{"formula": "Hf7TiO16", "sg": "P1", "case": "electron transport", "xc": "r²SCAN with spin–orbit coupling", "remark": "The electrons are so heavy that they may hop rather than move in bands, which the calculation assumes", "S (600 K, doping 1e+18 cm⁻³) [μV K⁻¹]": -819, "S (600 K, doping 1e+19 cm⁻³) [μV K⁻¹]": -620, "S (600 K, doping 1e+20 cm⁻³) [μV K⁻¹]": -422, "S (600 K, doping 1e+21 cm⁻³) [μV K⁻¹]": -221}
{"formula": "LiMg2Tl", "sg": "Fm-3m", "case": "electron transport", "xc": "HSE06 with spin–orbit coupling", "S (600 K, doping 1e+18 cm⁻³) [μV K⁻¹]": -12, "S (600 K, doping 1e+19 cm⁻³) [μV K⁻¹]": -12, "S (600 K, doping 1e+20 cm⁻³) [μV K⁻¹]": -13, "S (600 K, doping 1e+21 cm⁻³) [μV K⁻¹]": -17}
{"formula": "Ba8PtSi2O14", "sg": "C2/m", "case": "hole transport", "xc": "r²SCAN with spin–orbit coupling", "remark": "The holes are so heavy that they may hop rather than move in bands, which the calculation assumes", "S (600 K, doping 1e+18 cm⁻³) [μV K⁻¹]": 730, "S (600 K, doping 1e+19 cm⁻³) [μV K⁻¹]": 531, "S (600 K, doping 1e+20 cm⁻³) [μV K⁻¹]": 331, "S (600 K, doping 1e+21 cm⁻³) [μV K⁻¹]": 116}
{"formula": "BiSiF7", "sg": "P2_1", "case": "hole transport", "xc": "HSE06 with spin–orbit coupling", "S (600 K, doping 1e+18 cm⁻³) [μV K⁻¹]": 700, "S (600 K, doping 1e+19 cm⁻³) [μV K⁻¹]": 502, "S (600 K, doping 1e+20 cm⁻³) [μV K⁻¹]": 305, "S (600 K, doping 1e+21 cm⁻³) [μV K⁻¹]": 119}
{"formula": "AuN2Te", "sg": "P-1", "case": "electrons", "xc": "HSE06 with spin–orbit coupling", "S (600 K, doping 1e+18 cm⁻³) [μV K⁻¹]": -700, "S (600 K, doping 1e+19 cm⁻³) [μV K⁻¹]": -502, "S (600 K, doping 1e+20 cm⁻³) [μV K⁻¹]": -305, "S (600 K, doping 1e+21 cm⁻³) [μV K⁻¹]": -117}
{"formula": "BaSn2O3", "sg": "C2/c", "case": "electrons", "xc": "HSE06 with spin–orbit coupling", "S (600 K, doping 1e+18 cm⁻³) [μV K⁻¹]": -639, "S (600 K, doping 1e+19 cm⁻³) [μV K⁻¹]": -441, "S (600 K, doping 1e+20 cm⁻³) [μV K⁻¹]": -243, "S (600 K, doping 1e+21 cm⁻³) [μV K⁻¹]": -61}
{"formula": "Ca6ZrS8", "sg": "Fm-3m", "case": "electron transport", "xc": "HSE06 with spin–orbit coupling", "S (600 K, doping 1e+18 cm⁻³) [μV K⁻¹]": -655, "S (600 K, doping 1e+19 cm⁻³) [μV K⁻¹]": -457, "S (600 K, doping 1e+20 cm⁻³) [μV K⁻¹]": -264, "S (600 K, doping 1e+21 cm⁻³) [μV K⁻¹]": -101}
{"formula": "InSbSe", "sg": "Pm", "case": "holes", "xc": "r²SCAN with spin–orbit coupling", "remark": "The undoped crystal's own electrons and holes change the coefficient by 10 μV/K or more up to 10¹⁸ per cm³ at 900 K, and the second set's often at heavier doping and lower temperature too. Those values hang on the gap, and on giving electrons and holes the same relaxation time. r2SCAN usually makes a gap too narrow. HSE06 gives these bands a gap of 1.30 eV", "S (600 K, doping 1e+18 cm⁻³) [μV K⁻¹]": 568, "S (600 K, doping 1e+19 cm⁻³) [μV K⁻¹]": 370, "S (600 K, doping 1e+20 cm⁻³) [μV K⁻¹]": 182, "S (600 K, doping 1e+21 cm⁻³) [μV K⁻¹]": 49}
{"formula": "monoclinic double perovskite Sr2CaMoO6", "case": "hole transport", "xc": "r²SCAN with spin–orbit coupling", "remark": "The holes are so heavy that they may hop rather than move in bands, which the calculation assumes", "S (600 K, doping 1e+18 cm⁻³) [μV K⁻¹]": 866, "S (600 K, doping 1e+19 cm⁻³) [μV K⁻¹]": 667, "S (600 K, doping 1e+20 cm⁻³) [μV K⁻¹]": 469, "S (600 K, doping 1e+21 cm⁻³) [μV K⁻¹]": 270}
{"formula": "rock-salt potassium fluoride", "case": "electron transport", "xc": "HSE06 with spin–orbit coupling", "S (600 K, doping 1e+18 cm⁻³) [μV K⁻¹]": -505, "S (600 K, doping 1e+19 cm⁻³) [μV K⁻¹]": -309, "S (600 K, doping 1e+20 cm⁻³) [μV K⁻¹]": -132}
{"formula": "double perovskite barium lutetium tantalate", "case": "electron transport", "xc": "r²SCAN with spin–orbit coupling", "S (600 K, doping 1e+18 cm⁻³) [μV K⁻¹]": -662, "S (600 K, doping 1e+19 cm⁻³) [μV K⁻¹]": -464, "S (600 K, doping 1e+20 cm⁻³) [μV K⁻¹]": -275, "S (600 K, doping 1e+21 cm⁻³) [μV K⁻¹]": -122}
{"formula": "cesium hexafluorosilicate", "sg": "Fm-3m", "case": "electron transport", "xc": "r²SCAN with spin–orbit coupling", "S (600 K, doping 1e+18 cm⁻³) [μV K⁻¹]": -500, "S (600 K, doping 1e+19 cm⁻³) [μV K⁻¹]": -305, "S (600 K, doping 1e+20 cm⁻³) [μV K⁻¹]": -129}